DFT results

Na₂Li₃SbO₅ in Cm, no. 8 | AM05 (remark: doubtful: it includes the strain energy of another functional's geometry) | energy of mixing ΔE_mix (reference states: Li₅SbO₅ and Na₅SbO₅, both in space group C2/m) 49.07 meV per atom
Na3Li2SbO5 in Cm | AM05 (remark: doubtful: it includes the strain energy of another functional's geometry) | energy of mixing ΔE_mix (reference states: Li₅SbO₅ and Na₅SbO₅, both in space group C2/m) 30.05 meV per atom